Computed values

* Sc$_5$Zr$_4$N$_{10}$ (C2/m, monoclinic): DFT-r2SCAN lowest principal plasma energy 2.34 eV, ω$_p$,mid/ω$_p$,max (principal values) 0.83, integrated solar absorptance A$_{sol}$ of an optically flat surface 70 %, visible light transmission (VLT) at 10 nm film thickness 59 %, localized surface plasmon resonance quality factor −ε$_1$/ε$_2$ at 633 nm 0.00, R at 633 nm 25 %
* Al3Se4 (P-43m): r2SCAN+rVV10 lowest principal plasma energy 3.95 eV, ω$_p$,mid/ω$_p$,max (principal values) 1, integrated solar absorptance A$_{sol}$ of an optically flat surface 51 %, visible light transmission (VLT) at 10 nm film thickness 94 %, localized surface plasmon resonance quality factor −ε$_1$/ε$_2$ at 633 nm 0.00, R at 633 nm 1 %
* K2SnBi (Pbcm), wavelength: 633, thickness: 10: DFT-r2SCAN lowest principal plasma energy 0.59 eV, ω$_p$,mid/ω$_p$,max (principal values) 0.17, width of the transparency window above the lowest plasmon 0.00 eV, R at 633 nm 41 %, localized surface plasmon resonance quality factor −ε$_1$/ε$_2$ at 633 nm 0.00, lightness in CIE L*a*b* colour space 71
* ordered ScSe$_{0.75}$S$_{0.25}$ (R$\bar{3}$m, rhombohedral): DFT-r2SCAN lowest principal plasma energy 2.73 eV, ω$_p$,mid/ω$_p$,max (principal values) 1, integrated solar absorptance A$_{sol}$ of an optically flat surface 40 %, visible light transmission (VLT) at 10 nm film thickness 70 %, localized surface plasmon resonance quality factor −ε$_1$/ε$_2$ at 633 nm 1.04, R at 633 nm 60 %
* ZrSi2-type HfGe$_2$, wavelength: 633, thickness: 10: DFT-r2SCAN lowest principal plasma energy 2.45 eV, ω$_p$,mid/ω$_p$,max (principal values) 0.98, R at 633 nm 57 %, localized surface plasmon resonance quality factor −ε$_1$/ε$_2$ at 633 nm 0.00, lightness in CIE L*a*b* colour space 80, redness (a*) 1
* Hg$_5$Pb (Pmmn, orthorhombic), wavelength: 532, thickness: 10: DFT-PBEsol lowest principal plasma energy 6.38 eV, ω$_p$,mid/ω$_p$,max (principal values) 0.94, R at 532 nm 73 %, localized surface plasmon resonance quality factor −ε$_1$/ε$_2$ at 532 nm 0.94, lightness in CIE L*a*b* colour space 89, redness (a*) 1
* TiOF (Pmmn, orthorhombic): DFT-r2SCAN lowest principal plasma energy 0.54 eV, ω$_p$,mid/ω$_p$,max (principal values) 0.40, integrated solar absorptance A$_{sol}$ of an optically flat surface 50 %, visible light transmission (VLT) at 10 nm film thickness 71 %, localized surface plasmon resonance quality factor −ε$_1$/ε$_2$ at 633 nm 0.38, R at 633 nm 57 %
* SrCu$_5$P$_3$ (Cmcm, orthorhombic), wavelength: 633, thickness: 10: DFT-r2SCAN lowest principal plasma energy 2.24 eV, ω$_p$,mid/ω$_p$,max (principal values) 0.79, R at 633 nm 33 %, localized surface plasmon resonance quality factor −ε$_1$/ε$_2$ at 633 nm 0.00, lightness in CIE L*a*b* colour space 67, redness (a*) -2
* TbS$_2$ (P4/nmm, tetragonal): r2SCAN+rVV10 lowest principal plasma energy 0.20 eV, ω$_p$,mid/ω$_p$,max (principal values) 1, integrated solar absorptance A$_{sol}$ of an optically flat surface 46 %, visible light transmission (VLT) at 10 nm film thickness 85 %, localized surface plasmon resonance quality factor −ε$_1$/ε$_2$ at 633 nm 0.19, R at 633 nm 59 %
* Nd$_6$Zn$_5$ (I4/mmm, tetragonal), wavelength: 633, thickness: 10: DFT-PBEsol lowest principal plasma energy 1.51 eV, ω$_p$,mid/ω$_p$,max (principal values) 1, R at 633 nm 60 %, localized surface plasmon resonance quality factor −ε$_1$/ε$_2$ at 633 nm 0.21, lightness in CIE L*a*b* colour space 81, redness (a*) 0.00
* Cr$_2$AlC MAX phase, wavelength: 633, thickness: 10: DFT-PBEsol lowest principal plasma energy 2.50 eV, ω$_p$,mid/ω$_p$,max (principal values) 1, R at 633 nm 40 %, localized surface plasmon resonance quality factor −ε$_1$/ε$_2$ at 633 nm 0.00, lightness in CIE L*a*b* colour space 73, redness (a*) -5
* Sr2NbO4 (I4/mmm): DFT-r2SCAN lowest principal plasma energy 0.29 eV, ω$_p$,mid/ω$_p$,max (principal values) 1, integrated solar absorptance A$_{sol}$ of an optically flat surface 66 %, visible light transmission (VLT) at 10 nm film thickness 93 %, localized surface plasmon resonance quality factor −ε$_1$/ε$_2$ at 633 nm 0.00, R at 633 nm 5 %
* TiNbO$_4$ (Cmmm, orthorhombic), wavelength: 633, thickness: 10: DFT-PBEsol lowest principal plasma energy 3.03 eV, ω$_p$,mid/ω$_p$,max (principal values) 0.79, width of the transparency window above the lowest plasmon 1.30 eV, R at 633 nm 7 %, localized surface plasmon resonance quality factor −ε$_1$/ε$_2$ at 633 nm 0.00, lightness in CIE L*a*b* colour space 41
* La$_2$SnO$_2$ (I4/mmm, tetragonal): DFT-r2SCAN lowest principal plasma energy 0.55 eV, ω$_p$,mid/ω$_p$,max (principal values) 1, integrated solar absorptance A$_{sol}$ of an optically flat surface 51 %, visible light transmission (VLT) at 10 nm film thickness 90 %, localized surface plasmon resonance quality factor −ε$_1$/ε$_2$ at 633 nm 0.00, R at 633 nm 36 %
* TaWSe$_4$ (P$\bar{6}$m2, hexagonal): DFT-r2SCAN lowest principal plasma energy 0.74 eV, ω$_p$,mid/ω$_p$,max (principal values) 1, integrated solar absorptance A$_{sol}$ of an optically flat surface 67 %, visible light transmission (VLT) at 10 nm film thickness 52 %, localized surface plasmon resonance quality factor −ε$_1$/ε$_2$ at 633 nm 0.00, R at 633 nm 31 %
* SrPt$_2$B (P6$_2$22, hexagonal): DFT-r2SCAN lowest principal plasma energy 2.21 eV, ω$_p$,mid/ω$_p$,max (principal values) 0.56, localized surface plasmon resonance quality factor −ε$_1$/ε$_2$ at 633 nm 0.14, R at 633 nm 52 %, variation of reflectance R with polarisation at 633 nm 6 points, avg. imaginary dielectric constant from band-to-band transitions (800–2500 nm) 30.2